Computed values

Q: What does r2SCAN on r2SCAN+rVV10 geometries give for a Br atom (bonded to Hf, and to Zr of the surface; accepting an H bond from O; one of 2 alike) of intact adsorbed HfBr4 on hydroxylated monoclinic ZrO2(-111), with 4.5 bridging OH per nm² (coverage 0.75 per nm²) (remark: a bond of the surface opens)?
A: The initial-state Bader charge of Br (no core hole) is -0.63 e, the Bader charge on Br in the core-hole state, including the charge of the hole is 0.06 e, the Bader electrons gained by the adsorbate upon core-hole creation (overestimates the charge transfer) is 0.18 and the peak-to-peak variation of the initial-state bromine 3d5/2 shift among like atoms is 0.09 eV.

Task: estimate the DFT (r2SCAN) result for oxygen at an interstitial site (O_{i}) in NbC (niobium carbide) in Fm-3m (most stable site, O takes a site of C and pushes that atom out, O next to 6 Nb and 1 C, host C displaced off the lattice sites).
Answer: Bader charge on O -1.37 e and QTAIM atomic basin volume of O 10.7 Å³

Q: What does rev-vdW-DF2//r2SCAN+rVV10 give for the removal of one surface atom as NH3(g) on β-phase Si3N4(10-10) with 4.5 NH2 and 4.5 NH per nm² and 0.8 HCl per nm² adsorbed on it (1.32 nm² cell) (remark: not checked against measurements; an upper bound)?
A: The minimum removal energy over the sites sampled, any ligands coming from the surface is 1.39 eV.

Task: estimate the HISS result for a single Si vacancy in the near-interface region of Si2N2O on (001)-oriented Si (9.0 Å into the Si from interface 2, at a site bonded to 4 Si, Fermi level at the VBM of Si, against Si) (remark: one site in one model; the defect moves or rebonds away from this site; not checked against measurements).
Answer: E_f (q = -1) 5.48 eV and E_f (q = -2) 6.77 eV

Task: estimate the hybrid DFT (HSE06) result for the hydrogen-nitrogen pair (H_{i}–N_{O}) in A-lanthanum oxide (charge -1, spin 1/2, on the O site with 6 La at a mean 2.73 Å, about C3v symmetry, nucleus: O with 4 La at 2.33 to 2.42 Å, 3.82 Å from the atom with the most spin, mean of 3 alike) (remark: this charge is never the stable one).
Answer: Fermi contact hyperfine coupling a_iso of ¹⁷O -0.84 MHz, electron–nuclear dipolar coupling constant T for ¹⁷O (A∥ = A_iso + 2T) -2.45 MHz, C_Q(¹⁷O) 0.79 MHz, EFG asymmetry parameter η 0.70, N↑ − N↓ in the atom's Voronoi cell 0.044 electrons and net p-electron spin within the atom's projector augmented-wave sphere 0.009 electrons

Task: estimate the ωB97M-V/SMD//B3LYP-D4 result for the aqueous cleavage of the Si-Ge bond of Si(GeH3)3-GeH3 (a cluster model of SiGe) by NH2O⁻ (3 further explicit waters, etchant at 1 mol/L, associative path) (remark: this method missed its lab check; no saddle was found, so a constrained structure stands in for it).
Answer: electronic energy change from the isolated reactants to transition state 2 (Si-Ge bond dissociation) -17.9 kJ/mol

Q: What does PBE0-D3(BJ)/SMD//B3LYP-D4 give for the aqueous cleavage of the Ge-O bond of Ge(GeH3)2(OH)-OGeH3 (a cluster model of germanium's native oxide) by HF with H3O⁺ (3 further explicit waters, etchant at 1 mol/L, its parts already together, direct path with no adduct) (remark: this method missed its lab check)?
A: The ΔG(separated reactants → reactant complex) at 25 °C is 2.1 kJ/mol, the free-energy barrier from the separated reactants at 25 °C for forming Ge–F and breaking Ge–O with 3 H transfers is 24.2 kJ/mol and the product-complex free energy at 25 °C, referenced to the free reactants is -3.3 kJ/mol.

Task: estimate the DFT (r2SCAN) result for an ordered alloy with Mo on 1 of 16 W sites in W (tungsten) in Im-3m (neutral W15Mo cell of symmetry Pm-3m, in tension along [100], other stresses relaxed).
Answer: transverse strain along [010] at 1% tensile strain -0.3 %, transverse strain along [010] at 2.5% tensile strain -0.7 %, transverse strain along [010] at 5% tensile strain -1.3 %, transverse strain along [010] at 7.5% tensile strain -2.0 %, transverse strain along [010] at 10% tensile strain -2.7 % and transverse strain along [010] at 12.5% tensile strain -3.5 %